When a surface Zn atom (bonded to 3 O, and to O of the adsorbate; level with the adsorbate-free surface's top heavy atom) beside intact adsorbed MeOH on bare wurtzite ZnO(10-10) (coverage 0.75 per nm²) is calculated with PBEsol ΔSCF on r2SCAN+rVV10 geometries (remark: its calibration, in a metal, may not carry over), the Zn 2p3/2 binding energy (referenced to the vacuum level of the adsorbate-free surface, calibrated to one measured line) is 1026.23 eV.
When a Zn atom (in C6H18SbSi2Zn; bonded to Sb, and to O of the surface) of the adsorbed product of the step O-ZnCl* + Sb(SiMe3)3 → O-Zn(Sb(SiMe3)2)* + SiMe3Cl (earlier: ZnCl2 binds at O-H and loses Cl as HCl) on α-cristobalite SiO2(101) with 4.9 single silanols per nm² (coverage 0.61 per nm²) is calculated with HSE06 ΔSCF on r2SCAN+rVV10 geometries (remark: its lab check passed, but had no case like this; its calibration, in a metal, may not carry over; the product may have lower forms; less sure, as electrons probably drifted into a level that the hole pulls down), the Zn 2p3/2 binding energy (referenced to the vacuum level of the adsorbate-free surface, calibrated to one measured line) is 1027.94 eV.
We ran PBEsol ΔSCF on r2SCAN+rVV10 geometries on a surface Zn atom (bonded to 3 S, and to O of the adsorbate; 0.3 Å below the adsorbate-free surface's top heavy atom) beside intact adsorbed acetylacetone (enol) on bare zinc-blende ZnS(110) (surface concentration Γ = 0.82 nm⁻²) (remark: its lab check passed, but had no case like this; its calibration, in a metal, may not carry over) and found that its Zn 2p3/2 binding energy (referenced to the vacuum level of the adsorbate-free surface, calibrated to one measured line) is 1027.15 eV.
When a Zn atom (in C2H5Zn; bonded to C, and to 2 O of the surface) of reacted ZnEt2 (split into C2H5Zn (on O) and C2H5 (on Al)) on bare amorphous Al2O3 (coverage 0.90 per nm²) is calculated with r2SCAN ΔSCF on r2SCAN+rVV10 geometries (remark: its lab check passed, but had no case like this; one small patch, and a learned potential made the glass; its calibration, in a metal, may not carry over; other products may be lower), the Zn 2p3/2 binding energy (referenced to the vacuum level of the adsorbate-free surface, calibrated to one measured line) is 1027.81 eV.